Simulation summary

the third TS of the aqueous YCl2(H2O)-OY(OH)2(H2O) + HCl reaction (Y-O bond-breaking pathway, cluster model of Y2O3) (3 further explicit waters, etchant at 1 mol/L, its parts already together, a path on which the metal first binds the new group; at this point: Y-O breaks) was studied in B3LYP-D4/C-PCM, where its length of the Y–O bond to the leaving group equals 3.151 Å and its imaginary-mode frequency νi (magnitude) equals 111 cm⁻¹.